Computed values

Ba2CuAu4Ge3 (space group P-4m2)
functional: r2SCAN
remark: metallic, and in good metals electrons carry most of the heat
ratio of bulk to shear moduli (K/G): 2.71
vl: 3.35 km/s
transverse sound velocity: 1.67 km/s
average elastic wave velocity vm: 1.87 km/s
Debye temperature: 198 K
minimum lattice thermal conductivity: 0.47 W m-1 K-1

Sr2InVO6 (space group Fm-3m)
functional: r2SCAN
occupation n_2p per O atom: 5.0
O 2p-band center vs. VBM (occupied states): -2.12 eV

Ca3Ir2Sn4 (space group C2/m)
functional: r2SCAN
reflectivity (450 nm): 46 %
reflectivity (550 nm): 45 %
reflectivity (633 nm): 48 %
reflectivity (650 nm): 50 %

BaLaMnO4 (space group I4mm)
functional: HSE06
max abs(m) in Mn atomic spheres: 3.35 μ_B

LaRhIn4 (space group Pmma)
functional: r2SCAN
occupation n_5d per La atom: 2.2
occupied La 5d band center relative to the Fermi level: -2.61 eV
occupation n_4f per La atom: 0.2
occupied La 4f band center relative to the Fermi level: -1.69 eV
occupation n_4d per Rh atom: 8.4
occupied Rh 4d band center relative to the Fermi level: -2.94 eV

CrUSe3 (space group Pnma)
functional: r2SCAN
Cr 3d projected DOS at the Fermi level (states/eV per Cr atom): 0.35
U 6d projected DOS at the Fermi level (states/eV per U atom): 0.10
U 5f projected DOS at the Fermi level (states/eV per U atom): 1.43
Se 4p projected DOS at the Fermi level (states/eV per Se atom): 0.12

CsRb2PuF6 (space group P2_1/c)
functional: HSE06
theoretical Eg (direct): 3.29 eV

YCoCuSi2 (space group I-4m2)
functional: r2SCAN
d ln μ/d ln V of the magnetic moment μ: 0.98
bulk modulus (K): 130 GPa

MgCuIn2 (space group P4mm)
functional: r2SCAN
Cu NQCC (absolute value): 0.221 MHz
frequency of the uppermost Cu NQR line: 0.110 MHz

C12H10Br2N2Zn (space group P-1)
functional: r2SCAN+rVV10
effective mass of electrons: 4.00 mₑ

NaLiMoO4 (space group Cmcm)
functional: r2SCAN
ΔEf: -2.25 eV per atom

Na3Y3NpSe8 (space group R-3m)
functional: HSE06
theoretical Eg (direct): 2.48 eV

Rh4AuZnGa2 (space group P4/mmm)
functional: r2SCAN
CIE L*: 79
CIELAB red-green coordinate a*: -1
colour coordinate b*: 2
C*: 2

SrBiCr2O6 (space group P1)
functional: r2SCAN+U
bulk modulus K: 143 GPa

BC9N2Br2Cl5F2 (space group P-1)
functional: r2SCAN + spin-orbit coupling
energy separation of the spin-split valence bands: 0.00 meV
coefficient α of the SOC-induced valence-band spin splitting: 0.00 eV Å
magnitude of the conduction-band spin splitting: 0.00 meV
conduction-band spin-splitting coefficient α: 0.00 eV Å

KCu2OsBr8 (space group P-1)
functional: r2SCAN+rVV10
Cu–Br nearest-neighbor distance: 2.35 Å
Os–Br nearest-neighbor distance: 2.45 Å
K–Br nearest-neighbor distance: 3.30 Å